Simulation summary

r²SCAN+rVV10 run on a single Mo adatom on Cu(111) under 3% of biaxial tension (remark: this method missed its lab check on metal adatoms) finished: energy change on adsorbing an isolated atom on the surface (negative if bound) = -2.488 eV